Calculated properties

r²SCAN+rVV10 predicts that the (111) surface of fluorite-type CoSi2 (Fm-3m) (15.3 Å film) has a density of states within about 0.2 eV of the Fermi energy of 0.448 states/eV per atom.

r²SCAN predicts that the orthorhombic Fe5PtNi4(110) surface (Pmmm) (film 8.4 angstroms in thickness) has a density of states within about 0.2 eV of the Fermi energy of 0.722 states/eV per atom, a spin polarization near the Fermi level of -58.63 % and a largest single-site spin moment (m_max) of 3.249 Bohr magnetons.

LDA gives a two-dimensional crystal of rhombohedral CuAlPBr (R3m) (thickness of 4 layers) a density of states within about 0.2 eV of the Fermi energy of 0.460 states/eV per atom.

PBEsol gives the orthorhombic TiRuO4(010) surface (Cmmm) (film 9.9 angstroms in thickness) a density of states within about 0.2 eV of the Fermi energy of 0.543 states/eV per atom, a spin polarization near the Fermi level of -14.13 % and a largest single-site spin moment (m_max) of 0.772 Bohr magnetons.

PBE gives tetragonal FeCoPtNi (P4mm) a density of states within about 0.2 eV of the Fermi energy of 1.018 states/eV per atom, a mean magnitude of the group velocity on the Fermi surface of 2.883 10⁵ m/s, a spin polarization near the Fermi level of -69.33 % and a largest single-site spin moment (m_max) of 2.753 Bohr magnetons.

PBE gives the tetragonal HfZrC2(110) surface (P4/mmm) (film 7.0 angstroms in thickness) a density of states within about 0.2 eV of the Fermi energy of 0.197 states/eV per atom.

PBEsol predicts that the cubic AuGe2(311) surface (Fm-3m) (film 9.3 angstroms in thickness) has a density of states within about 0.2 eV of the Fermi energy of 0.334 states/eV per atom.

PBEsol predicts that a (10-10) slab of InP (ca. 10 Å thick, outermost phosphorus exchanged for antimony) (remark: doubtful) has a density of states within about 0.2 eV of the Fermi energy of 0.414 states/eV per atom.